Simulation summary

[r2SCAN+rVV10] TiTeSe4 in C2/m: bulk modulus B = 32 GPa
[r2SCAN+U] NiSb3(PO4)6 in R3, No. 146: bulk modulus B = 72 GPa
[DFT (r2SCAN)] La2AgZn3Ga4 in P-4m2, No. 115: bulk modulus B = 80 GPa
[DFT (r2SCAN)] SrZnV2O7 in P21/c, No. 14: bulk modulus B = 85 GPa
[r2SCAN+rVV10] Ba2RhIrSi2 in P-4m2, No. 115: bulk modulus B = 37 GPa
[r2SCAN+rVV10] TcCl3 in R-3m: bulk modulus B = 16 GPa
[DFT (r2SCAN)] Sc2GaSn in P21/m, No. 11: bulk modulus B = 80 GPa
[r2SCAN+U] MgMnSnO4 in Imma: bulk modulus B = 145 GPa